When monoclinic Al7Ga2P3As6 (Cm) (-4.5% [100] uniaxial strain, lateral dimensions fixed) is calculated with HSE06@PBE, the theoretical band gap is 1.58 eV. When half-Heusler titanium nickel tin (F-43m) (+2.25% biaxial strain in (001), no Poisson relaxation) is calculated with GW (G₀W₀@PBE), the theoretical band gap is 0.61 eV. When cubic SnZrO3 (Pm-3m) is calculated with HSE06@PBE, the theoretical band gap is 2.74 eV. We ran DFT (LDA) on trigonal GeBi4Te7 (P-3m1) and found that its theoretical band gap is 0.34 eV. Experimentally, it has a band gap of 0.22 eV (0 K). We ran PBE+D2 on monoclinic AlB2N3 (Cm) and found that its theoretical band gap is 3.11 eV. When InGaNSb (R3m) (+1% biaxial strain in the (0001) plane) is calculated with r2SCAN+D3(BJ), the theoretical band gap is 0.00 eV. We ran DFT (PBEsol) on cubic LiPt7 (Fm-3m) ([110] axis strained uniaxially by +1.6%) and found that its theoretical band gap is 0.00 eV. We ran MS2 on Tl2CsScF6 (I4/m) and found that its theoretical band gap is 4.08 eV. We ran DFT (PBEsol) on orthorhombic Pd3Au3Sn2 (Pmm2) ((001) plane strained biaxially by -1.6%) and found that its theoretical band gap is 0.00 eV. When rhombohedral In2NP (R3m) is calculated with PBE+D3(BJ), the theoretical band gap is 0.00 eV. We ran DFT (r2SCAN) on rhombohedral Zr3Ge3N8 (R3) and found that its theoretical band gap is 2.64 eV. When an ultrathin sheet of ordered GeS0.5Se0.5 (+2% in-plane uniaxial strain perpendicular to the shortest lattice vector, other dimensions fixed) is calculated with HSE06@PBE, the theoretical band gap is 1.55 eV. We ran SCAN on hexagonal HfSiC2 (P63mc) ((0001) plane strained biaxially by -0.75%) and found that its theoretical band gap is 1.21 eV. We ran r2SCAN+D3(BJ) on an ultrathin sheet of SbAlSe2Te and found that its theoretical band gap is 0.00 eV. When trigonal Ti3V3Al2C4 (P-3m1) is calculated with DFT (LDA), the theoretical band gap is 0.00 eV. We ran HSE06@PBE on tetragonal Zr5SiN8 (I-4) and found that its theoretical band gap is 2.50 eV. We ran DFT (PBE) on TiGeO4 (Cmmm) (+1% biaxial strain in the (010) plane, other dimensions held) and found that its theoretical band gap is 1.25 eV. We ran DFT (PBE) on tetragonal SrHfO3 (I4/mcm) (-1.6% biaxial strain in the (001) plane) and found that its theoretical band gap is 4.16 eV. In experiments on unstrained SrHfO3 (cubic perovskite, Pm-3m), the band gap is 6.1 eV. When monoclinic ordered Cd0.5Mg0.5Cl2 (C2/m) is calculated with HSE06@PBE, the theoretical band gap is 5.24 eV. When Ti3NiO6 (R3) is calculated with DFT (PBEsol) (remark: doubtful: the gap is so narrow that the bands may be crossed or inverted), the theoretical band gap is 0.11 eV. We ran HSE06@PBE on orthorhombic ordered Na0.5Li0.5BF4 (Amm2) ((010) plane strained biaxially by +0.5%) and found that its theoretical band gap is 10.43 eV. We ran hybrid DFT (HSE06) on a sheet of NiClBr and found that its theoretical band gap is 3.39 eV. When KNaGa2Te4 (I422) (+2% uniaxial strain along [110]) is calculated with GW (G₀W₀@PBE), the theoretical band gap is 1.12 eV. When tetragonal Sr2PbSnO6 (I4/m) is calculated with AM05, the theoretical band gap is 0.86 eV.